DFT results

r²SCAN+rVV10 gives a shorted capacitor of polar (Pca21) Hf0.5Zr0.5O2 (111) between Ru(0001) electrodes (6 cation planes thick, ordered alloy, hcp Ru strained to fit the film, abrupt single-domain model, polarization counted from cubic fluorite, with 1/2 N added for each outermost cation at its top interface, polarized away from the top interface, at the interface that the polarization points away from) (remark: not checked against measurements) an areal number density of film Hf to electrode Ru contacts of 13.3 per nm², a minimum d(Hf–Ru) across the interface (film Hf, electrode Ru) of 3.07 Å, an average Hf–Ru contact length (Hf in the film, Ru in the electrode) of 3.49 Å, an areal number density of film Zr to electrode Ru contacts of 13.3 per nm², a minimum d(Zr–Ru) across the interface (film Zr, electrode Ru) of 3.30 Å and an average Zr–Ru contact length (Zr in the film, Ru in the electrode) of 3.56 Å.